formula & symmetry & case & method & remark & surface formation energy [J/m^2] \\
\hline
Cd2Zn3S4Se & I-4m2 & (100) surface, 5.9 Å film & GGA-PBEsol & - & 0.49 \\
Sn2SrCs2Se4 (010) surface & C2/m & 6.3 Å thick & HISS & doubtful: it includes the strain energy of another functional's geometry & 0.33 \\
SnAu2Sb2 (11-20) surface & R-3m & 8.2 Å thick & PET-OMat-S (machine-learned potential) & - & 0.46 \\
Sr5BaO6 (010) surface & C2/m & 5.5 Å thick & rigid-ion Morse (force field) & - & 1.14 \\